Calculated properties

[HSE06 on r2SCAN geometries] low-density a-InGaZnO₄ model with ρ = 5.24 g·cm⁻³, 24 Ga atoms, defect-free, quenched sample 3 (remark: such values missed their lab check; a learned potential made the glass): mean size of the quadrupole coupling C_Q of ⁷¹Ga (over all) = 17.4 MHz, mean size of the quadrupole coupling C_Q of ⁷¹Ga (over the 21 bonded to 4 O) = 17.7 MHz, mean size of the quadrupole coupling C_Q of ⁷¹Ga (over the 3 bonded to 5 O) = 15.2 MHz